{"formula": "ordered Mg0.5Zn0.5S", "sg": "#115", "xc": "RPA on RPBE's orbitals, for r2SCAN's lowest face", "RPA surface energy [J/m^2]": 0.65}
{"formula": "O5PdRb2Te", "sg": "#63", "xc": "DFT (r2SCAN)", "average volume per atom [Å^3/atom]": 15.6}
{"formula": "β-As2Te3", "experiment": "As2Te3 (monoclinic, C2/m): band gap 1.0 eV (0 K)", "xc": "hybrid DFT (HSE06)", "calculated energy gap [eV]": 0.52}
{"formula": "CHf2(210)", "sg": "#136", "xc": "DFT (r2SCAN)", "work function [eV]": 3.74}
{"formula": "GeNa2Se3", "sg": "#36", "xc": "r2SCAN+rVV10", "net magnetization [μB/atom]": 0.00}
{"formula": "GaN4SbZn2", "sg": "#33", "xc": "r2SCAN+rVV10", "modulus of elasticity in shear [GPa]": 81, "Young's modulus E [GPa]": 210}
{"formula": "AgAl16Ga7In8O48", "sg": "#1", "xc": "hybrid DFT (HSE06)", "calculated electronic band gap Eg with SOC included [eV]": 2.75, "ρ [g/cm³]": 4.81, "decomposition energy (negative if stable) [meV/atom]": 109}
{"formula": "GaNNi4", "sg": "#65", "xc": "DFT (r2SCAN)", "modulus of elasticity in shear [GPa]": 72, "Young's modulus E [GPa]": 193}